Calculated properties

We ran r2SCAN on an O vacancy with one H inside, in amorphous SnZnO (cation ratio Sn:Zn = 1:2) (one H–Sn bond (1.79 Å) and one H–Zn bond (1.88 Å), first O neighbour of H at 2.52 Å, defect in the 0 charge state) (remark: a learned potential made the glass) and found that its Bader charge of H is -0.46 e.

When the point defect H_i in hexagonal Ti5Si3 [P6_3/mcm] (energetically preferred site, H with 6 neighboring Ti) is calculated with r2SCAN, the Bader charge of H is -0.68 e and the Bader volume of H is 7.2 Å³.

We ran r2SCAN on an O vacancy with one H inside, in amorphous InWO (cation ratio In:W = 5:1) (charge: 0, H–In bonds: 1.86 Å and 2.01 Å, nearest O to H: 2.66 Å) (remark: a learned potential made the glass) and found that its Bader charge of H is -0.47 e.

We ran r2SCAN on an O vacancy holding one H in amorphous In-Si-Zn oxide (In:Si:Zn = 3:1:2) (charge 0, with H bonded to Si at 1.49 Å, In at 2.02 Å, and 2.42 Å from the nearest O) (remark: a learned potential made the glass) and found that its Bader charge of H is -0.71 e.

We ran r2SCAN on an O vacancy with one H inside, in amorphous SnZnO (cation ratio Sn:Zn = 1:1) (one H–Zn bond (1.71 Å) and one H–Sn bond (2.12 Å), first O neighbour of H at 2.69 Å, defect in the 0 charge state) (remark: a learned potential made the glass) and found that its Bader charge of H is -0.41 e.